formula; symmetry; system; method; result; expt.
SrAg₂Zn; R3̄m, #166; (112̄0) slab, 4.5 Å thick layer; r2SCAN+SOC; surface formation energy 0.7 J/m2; -
BaOsF₆; R3̄, #148; (112̄0) slab, 3.7 Å thick layer; DFT-HSE06; valence band maximum below the vacuum level 6.4 eV; -
HfZr₃Ti₄N₈; R3m, #160; vanadium replacing Ti (site 3 of 4), doped with 25% vanadium; MS-B86bl; electronic density of states near the Fermi level (within about 0.4 eV) 0.438 states/eV per atom; -
rock-salt PbTe; -; -; DFT-HSE06; calculated band gap 1.2 eV; band gap = 0.31 eV (rock salt, 300 K)